Simulation summary

Formula; Symmetry; Method; Formation energy [eV atom⁻¹]
tetragonal ZrAgSn; I4mm; r2SCAN+D3(BJ)-ATM; -0.13